Computed values

formula, symmetry, system, method, remark, result
ZnInSiN3, Cc, -, PET-OMAD-S (machine-learned potential), -, E_form -0.6 eV per atom
PdS, P63/mmc, +1% biaxial strain in the (0001) plane, LDA, doubtful, mean Fermi speed 3.725 10⁵ m/s
Ti7P3, P63mc, -, HSE06, -, electronic DOS in a window of about ±0.4 eV centered on the Fermi energy 0.591 states/eV per atom
NbMo5Ir2, P-4m2, -, SevenNet-l3i5 (machine-learned potential), -, volume 16 Å³ per atom
Au2GeS3, Imm2, -, r2SCAN, doubtful: it includes the strain energy of another functional's geometry, E_form -0.1 eV per atom
AuAlO2, Pna21, on the lattice of AgAlO2, HSE06, -, average nearest-neighbor distance 1.866 angstrom; ⟨d⟩ from the Au site to its 4 NNs 2.495 angstrom
FeZn2, I4/mmm, uud state, BEEF-vdW, -, magnetic moment per atom 0.3 μB/atom
Mn2GeBr6, P-31m, -, LDA, -, largest single-site spin moment (m_max) 4.218 μB; MAE per atom (> 0 for easy axis) 0.011 meV atom⁻¹; K_MCA (> 0 for an easy axis) 0.069 MJ/m³; element-resolved orbital moment for the most magnetic element 0.021 μB
Cu2InSeS2, Cc, -, PBEsol, -, E_form -0.4 eV per atom
TaTi5Pt2, P-4m2, at the lattice parameters of TaTi5Fe2, EAM (force field), -, bulk modulus B 181 GPa
BI3, P63/m, at 6 GPa, optB86b-vdW, -, harmonic average of the effective mass of holes over crystal directions 0.564 m_e
VAg8, I4/mmm, -, PBEsol+DMFT, -, maximum long-time d-shell magnetic moment in the paramagnetic phase 3.533 μB; maximum short-time (τ = 0) d-shell moment 3.655 μB
Sc8Ge2N2Se3S, C2/m, -, r2SCAN, -, ⟨d⟩ from the Ge site to its 6 NNs 2.590 angstrom
Sr2FeCrSe6, Fm-3m, at 4 GPa, MACE-MPA-0 (machine-learned potential), -, volume 22 Å³ per atom
IrRh2Co2Ni3, Fmmm, -, PBEsol, -, E_form 0.0 eV per atom
BaZrSe3 (barium zirconium selenide), I4/mcm, -, PET-MAD-S 1.6 (machine-learned potential), -, E_form -1.9 eV per atom